crystal & case & functional & remark & result \\
\hline
amorphous 2:3:1 indium-gallium-zinc oxide & O atom (bonded to 1 In, 2 Ga and 1 Zn at 1.84 to 2.25 Å), defect-free, quenched sample 2 & r²SCAN with semicore states & such values missed their lab check; a learned potential made the glass & ¹⁷O quadrupole coupling constant (C_Q) 3.00 MHz \\
amorphous 3:1:2 indium-gallium-zinc oxide & O atom (bonded to 2 In and 1 Ga; 1.83 Å from the defect) at interstitial H (charge +1; as a hydroxyl; nearest metals Zn at 2.4 Å, In at 2.7 Å, In at 2.7 Å, In at 2.7 Å and Ga at 3.4 Å) & LAK on r²SCAN geometries & such values missed their lab check; a learned potential made the glass & ¹⁷O quadrupole coupling constant (C_Q) -3.97 MHz \\
amorphous 1:3:2 indium-gallium-zinc oxide & O atom (bonded to 3 Ga at 1.85 to 1.93 Å), defect-free, quenched sample 2 & r²SCAN & such values missed their lab check; a learned potential made the glass & ¹⁷O quadrupole coupling constant (C_Q) 6.19 MHz; quadrupole asymmetry parameter η 0.17 \\
a-InGaZnO$_{4}$ & O atom (bonded to 1 In and 3 Zn; 3.88 Å from the defect) at an O vacancy (charge +2; the missing O was bonded to 1 In, 1 Ga and 1 Zn; nearest metals Ga at 2.1 Å, Zn at 2.1 Å, In at 2.5 Å, Ga at 3.0 Å and Zn at 3.4 Å) & r²SCAN & such values missed their lab check; a learned potential made the glass; the sign means little, as η is near 1 & ¹⁷O quadrupole coupling constant (C_Q) 2.37 MHz; quadrupole asymmetry parameter η 0.96 \\
a-In$_{2}$O$_{3}$ & O atom (bonded to 3 In at 2.02 to 2.17 Å), defect-free, quenched sample 2 & r²SCAN & such values missed their lab check; a learned potential made the glass; the sign means little, as η is near 1 & ¹⁷O quadrupole coupling constant (C_Q) 4.23 MHz; quadrupole asymmetry parameter η 0.99 \\
amorphous In-Ga mixed oxide with a molar In-to-Ga ratio of 2:1 & O atom (bonded to 3 In and 1 Ga; 3.01 Å from the defect) at an O vacancy holding one H (charge +1; as H on metal; the missing O was bonded to 2 In and 1 Ga; nearest metals In at 2.0 Å, In at 2.1 Å, Ga at 2.8 Å, In at 3.1 Å and Ga at 3.2 Å) & r²SCAN & such values missed their lab check; a learned potential made the glass; includes a lasting rearrangement of the glass; the sign means little, as η is near 1 & ¹⁷O quadrupole coupling constant (C_Q) 1.76 MHz; quadrupole asymmetry parameter η 0.98 \\
amorphous 4:1:1 indium-gallium-zinc oxide & O atom (bonded to 4 In; 2.38 Å from the defect) at an O vacancy (charge +2; the missing O was bonded to 4 In; nearest metals In at 2.2 Å, In at 2.2 Å, In at 2.7 Å, In at 3.4 Å and In at 3.7 Å) & LAK on r²SCAN geometries & such values missed their lab check; a learned potential made the glass; includes a lasting rearrangement of the glass & ¹⁷O quadrupole coupling constant (C_Q) -2.91 MHz \\
amorphous In-Zn mixed oxide with a molar In-to-Zn ratio of 1:3 & O atom (bonded to 2 In and 3 Zn at 2.06 to 2.23 Å), defect-free, quenched sample 2 & LAK on r²SCAN geometries & such values missed their lab check; a learned potential made the glass & ¹⁷O quadrupole coupling constant (C_Q) -1.49 MHz \\